Simulation summary

* C15H17N3O2 [P2_1, No. 4]: r2SCAN + SOC hole-band spin splitting 0.00 meV, energy separation of the spin-split conduction bands 0.00 meV
* IrNiGe2 [Pmn2_1, No. 31]: r2SCAN n(Ni 3d) per atom summed over filled states 8.9, EF-referenced center of mass of the occupied Ni 3d partial DOS -2.22 eV, n(Ir 5d) per atom summed over filled states 8.1, EF-referenced center of mass of the occupied Ir 5d partial DOS -3.43 eV, n(Ge 4s) per atom summed over filled states 1.5, EF-referenced center of mass of the occupied Ge 4s partial DOS -9.29 eV
* Sn2NiZr3Hf3 [P-62m, No. 189]: r2SCAN density of states at the Fermi energy including spin-orbit interaction 0.76 per eV per atom
* Al2Ag7Mg2 [Imm2, No. 44]: r2SCAN heat of formation -0.07 eV per atom
* VO(HPO4)·4H2O [P-1, No. 2]: r2SCAN+U+rVV10 heat of formation -1.54 eV per atom
* guanine (C5H5N5O) [P2_1/c, No. 14]: HSE06 calculated minimum direct band gap 3.92 eV, calculated band gap in the presence of spin-orbit coupling 3.92 eV
* ZrSc2YN4 [P2/m, No. 10]: r2SCAN absorption cross section per particle volume (C_abs/V) for a small sphere immersed in water, 400 to 700 nm 4.4 μm²/μm³, absorption cross section per particle volume (C_abs/V) for a small sphere immersed in water, 700 to 1350 nm 32 μm²/μm³
* Sn2Zn3Rh2 [P6_3/mmc, No. 194]: r2SCAN Drude plasma energy ħΩ_p 5.52 eV, rms Fermi velocity ⟨v_F²⟩^(1/2) 6.99 ×10⁵ m/s, resistivity–mean free path product (ρλ) 11.7 ×10⁻¹⁶ Ω m², minimum plasma energy ħω_p 4.29 eV, maximum plasma energy ħω_p 6.05 eV, ρλ along the most favorable axis 9.75 ×10⁻¹⁶ Ω m²
* Ba5Ga2Sb [I4/mcm]: r2SCAN bulk resistivity times mean free path along the axis where the product is largest 151 ×10⁻¹⁶ Ω m², current spin polarisation P 4 %
* GaTiNi2 [P6_3/mmc, No. 194]: r2SCAN Ni 3d PDOS at EF (states/eV/Ni atom) 0.41, Ti 3d PDOS at EF (states/eV/Ti atom) 0.95, Ga 4s PDOS at EF (states/eV/Ga atom) 0.019, Ga 4p PDOS at EF (states/eV/Ga atom) 0.51
* TaCu2F8 [P-3m1, No. 164]: r2SCAN+U size of the Ta NMR quadrupolar coupling CQ 1786 MHz, highest ν_NQR(Ta) 383 MHz
* Zn9Rh2Sr3 [Immm, No. 71]: r2SCAN principal component of the electric field gradient at the rhodium site -1.97 ×10²¹ V/m², η of the EFG at Rh 0.30